Simulation summary

Formula & Case & Method & Remark & Result \\
\hline
N2 adsorbed on amorphous Al2O3 with 7.2 F per nm² & coverage 0.90 per nm², intact & r2SCAN+rVV10 & one small patch, and a learned potential made the glass; the surface is metastable, as it has a lower form & net Bader charge on the adsorbate 0.00 e; vacuum level shift on adsorption -0.38 eV \\
isolated slab with 6 metal-atom layers built from bulk ferroelectric Pca21 HfO2 in the (001) orientation & polar axis along c, 1×2 cell, F⁻ adsorption on the positive face and F-for-O substitution on the negative face, 3 of each per 52 Å² cell & r2SCAN on r2SCAN+rVV10 geometries & not checked against measurements; it may have no barrier to the lower form; only metastable & vacuum level at the polarization's positive face minus that at its negative face -0.60 eV \\
SiCl2I2* → SiClI2* + Cl* step on the Si-terminated PtSi(011) slab (axes b < a < c) & - & rev-vdW-DF2 & further bonds break past the saddle & Si-Cl distance in the transition state (breaking bond) 2.25 Å; magnitude of the transition state's imaginary frequency (rigid slab) 65 cm-1; net Bader charge on the adsorbate in the transition state -0.27 e; zero-point correction to the forward barrier -0.03 eV \\
Al-substituted polar orthorhombic ZrO2 with Al on 6.25% of cation sites and 1.56% of the O sites vacant to compensate it & stress-free, one SQS (Zr30Al2O63), homogeneous switching, polar layers become spacers and spacers become polar & HSE06 on r2SCAN+rVV10 geometries & not checked against measurements & switching barrier 25.0 meV per formula unit \\